Crystal; Symmetry; Method; Bulk modulus B0 [GPa]
strontium tungsten nitride (SrWN3); P1; DFT (r2SCAN); 114